Calculated properties

PET-OMat-S (machine-learned potential) run on YTi2Fe9 (space group #166), neutral vacancy on the Fe sublattice (V_Fe) (6-fold site), 36-atom host supercell, chemical potentials taken from the elemental phases (remark: doubtful: a label or description may not fit the structure that was computed) finished: defect formation energy = 2.0 eV
PBEsol run on Cu2SbPS6 (space group #8) (remark: doubtful: the cell and its end members may not have kept one structure) finished: energy relative to the composition-weighted average of CuPS3 and CuSbS3 in their C2/m forms = 3.688 meV/atom
r2SCAN run on In2AlGa5As6Sb2 (space group #156), distant pair finished: theoretical energy of the lowest unoccupied state relative to the highest occupied state = 0.000 eV
PBEsol run on Sr4Ca3Zn2 (space group #12) (remark: without LO-TO splitting) finished: top zone-centre optical mode = 164 cm⁻¹
HSE06 run on InAlO3 (space group #62), (100) face, 5.2 Å slab finished: E_vac − E_VBM = 7.3 eV
HSE06 run on SnGeSe4 (space group P-42c), (101) surface, 5.0 Å film finished: theoretical energy gap = 2.5 eV
r2SCAN+D3(BJ)-ATM run on Li2MgTiO4 (space group I-4m2), (100) surface, 6.0 Å film finished: E_vac − E_VBM = 5.8 eV
PBEsol run on MgCd2S2Te (space group #156), (11-20) face, 6.4 Å slab finished: electron affinity χ = 3.8 eV
r2SCAN run on SiO2 (space group #155), (10-10) face, 4.6 Å slab finished: electron affinity χ = 3.0 eV; vs observed: SiO2 (phase not stated): electron affinity 0.9 eV
SevenNet-l3i5 (machine-learned potential) run on Cr2Pd2AgAu3 (space group #69) finished: V/N = 17 Å³ per atom
LDA run on Fe4Pt3Ni (space group #123), (110) face, 7.5 Å slab finished: vacuum work function = 4.9 eV
PBEsol run on gamma-MoC (space group #187), Zn dopant on a Mo site (Zn_Mo), substitution level 1/18 finished: substitution energy = 4.3 eV
SevenNet-0 (machine-learned potential) run on Zr5NbC5 (space group #12), (100) face, 9.8 Å slab finished: surface formation energy = 3.0 J/m2
HSEsol run on Ba2CaAu3Sn4 (space group P-4m2), neutral O interstitial, 30-atom cell finished: DOS within ~0.4 eV of EF = 0.373 states/eV per atom
vdW-DF-cx run on Y2VAsO8 (space group #119), (100) face, 7.1 Å slab finished: E_vac − E_VBM = 7.4 eV
r2SCAN+D3(BJ) run on PTe (space group #12) (remark: doubtful: the cells may differ in a second way, such as a distortion that only some of them made, so their differences needn't come from the stated change) finished: DOS within ~0.4 eV of EF = 0.241 states/eV per atom
PBEsol run on In3Al4As5Sb2 (space group #8), neutral antisite Al on the Sb sublattice (Al_Sb) (next to 3 Al and 1 In), 42-atom host supercell, chemical potentials taken from the elemental phases (remark: doubtful) finished: defect formation energy = 2.2 eV
HSEsol run on Hf2Ge (space group #140) finished: DOS within ~0.4 eV of EF = 0.290 states/eV per atom
PBEsol run on SnHgS2 (space group P-3m1), (11-20) surface, 7.3 Å film finished: surface formation energy = 0.3 J/m2
HSE06 run on InGa4Bi (space group F-43m), Tl substituting for Ga, 6.25% Tl finished: DOS within ~0.4 eV of EF = 0.368 states/eV per atom
GAM run on palladinite (PdO), N dopant on an O site (N_O), substitution level 1/16 finished: substitution energy = 2.3 eV
PBEsol run on tetragonal scheelite BiVO4, Mn dopant on a vanadium site (Mn_V), substitution level 1/4 finished: net spin magnetization integrated over the cell = 2 Bohr magnetons, maximum local spin moment = 1.430 Bohr magnetons
OFR2 run on Pd5AuAl6 (space group P2/m), In substituting for Pd (site 2 of 3), 1 in 20 finished: DOS within ~0.4 eV of EF = 0.257 states/eV per atom
HSE06 run on In3S4 (space group I41/amd), Mg substituting for In (6-fold site), 1 in 12 (remark: doubtful: it includes the strain energy of another functional's geometry) finished: substitution energy = -2.7 eV
MACE-MPA-0 (machine-learned potential) run on Ta2RuFe3 (space group #194) finished: E_form = -0.2 eV per atom
BLYP run on MgHfZrZn (space group #99), (110) face, 4.4 Å slab finished: vacuum work function = 2.6 eV
AM05 run on Hf4Bi2SbP (space group #164) finished: E_form = -0.6 eV per atom
PBEsol run on CrRh2 (space group #189), (10-10) face, 18.4 Å slab finished: DOS within ~0.2 eV of EF = 1.238 states/eV per atom, spin polarisation in the vicinity of the Fermi level = 6.42 %, maximum local spin moment = 2.272 Bohr magnetons
PET-OMat-S (machine-learned potential) run on Nb2W3MoC6 (space group #25), neutral vacancy on the W sublattice (V_W) (site 3 of 3), 48-atom host supercell, chemical potentials taken from the elemental phases finished: defect formation energy = 6.2 eV
r2SCAN run on HfFePd6 (space group #194), Co dopant on a Pd site (Co_Pd) (site 2 of 2), substitution level 1/24 finished: DOS within ~0.4 eV of EF = 0.458 states/eV per atom, spin polarisation in the vicinity of the Fermi level = -31.74 %, net spin magnetization integrated over the cell = 18.77 Bohr magnetons, maximum local spin moment = 3.666 Bohr magnetons
vdW-DF3-opt2 run on InAlP2 (space group #122), Zn dopant on an In site (Zn_In), substitution level 1/8 finished: substitution energy = 0.7 eV
HSE06 run on NbW3CN3 (space group #187), Mo dopant on a W site (Mo_W), substitution level 1/9 finished: substitution energy = -0.4 eV